Computed values

Hf2Ga on AlGaSb2(110) by r2SCAN meta-GGA => interface energy 0.66 J/m²